First-principles data

DFT-r2SCAN predicts that Y3Mg2VS8 [R-3m] has an electrons per atom (filled shells, Y 4d) of 1.7, an electrons per atom (filled shells, V 3d) of 3.5, a band centre from the valence band top (filled shells, V 3d) of -1.53 eV, an electrons per atom (filled shells, S 3p) of 4.9 and a band centre from the valence band top (filled shells, S 3p) of -2.27 eV.

r2SCAN+rVV10 predicts that Ca2Bi4Sb [I4/mmm] has a plasma frequency of 6.24 eV, a rms Fermi velocity of 10.1 ×10⁵ m/s, a resistivity times mean free path of 13.4 ×10⁻¹⁶ Ω m², a lowest plasma frequency of 5.21 eV, a highest plasma frequency of 6.69 eV and a resistivity times mean free path along best axis of 11.8 ×10⁻¹⁶ Ω m².